Computed values

Compound  Symmetry  Case  Functional  Remark  Surface energy [J/m²]  expt.
antifluorite Mg2Si  -  (311) surface, 22.9 Å film  HSE06  doubtful: it includes the strain energy of another functional's geometry  1.25  -
Cd5HgO6  C2/m, no. 12  (010) surface, 15.0 Å film  r2SCAN  -  1.51  -
WPt8  I4/mmm  (001) surface, 5.8 Å film  HSE06  doubtful: it includes the strain energy of another functional's geometry  2.33  -
SrCuMnSe3  Cmcm, no. 63  (110) surface, 11.2 Å film  MACE-MPA-0 (machine-learned potential)  -  0.37  -
CaZrP  P4/nmm, no. 129  (100) surface, 18.5 Å film  PET-OMAD-S (machine-learned potential)  -  1.15  -
low cristobalite (SiO2)  -  (001) surface, 8.8 Å film  SCAN  doubtful: it includes the strain energy of another functional's geometry  2.18  SiO2 (phase not stated): mean surface energy = 0.287 J/m²
SrRhZnIn  R3m, no. 160  (11-20) surface, 8.8 Å film  r2SCAN+D3(BJ)  -  1.06  -
LaPtAuAl2  P4/nmm, no. 129  (100) surface, 8.7 Å film  r2SCAN  -  1.27  -
Cd5S2Te3  Imm2, no. 44  (100) surface, 8.8 Å film  r2SCAN+SOC  doubtful: it includes the strain energy of another functional's geometry  0.29  -
Gd2Si2O7  P2_1/c, no. 14  (010) surface, 16.5 Å film  vdW-DF2  doubtful: it includes the strain energy of another functional's geometry  1.03  -
YNiGe2  Cmcm  (001) surface, 4.1 Å film  PBEsol  -  1.33  -
LaAu2Zn2  I4/mmm  (100) surface, 8.2 Å film  PET-MAD-S 1.6 (machine-learned potential)  -  1.15  -
Ta4W4Mo3  C2/m, no. 12  (100) surface, 14.3 Å film  r2SCAN+rVV10  -  3.73  -
CaSnO3  Cmcm, no. 63  (110) surface, 9.0 Å film  optB86b-vdW  doubtful: it includes the strain energy of another functional's geometry  1.83  -
Ti3Te4  C2/m, no. 12  (110) surface, 3.6 Å film  r2SCAN  -  0.63  -
Cs2WO2F4  C2/m, no. 12  (010) surface, 12.3 Å film  MACE-MPA-0+D3(BJ) (machine-learned potential)  -  0.41  -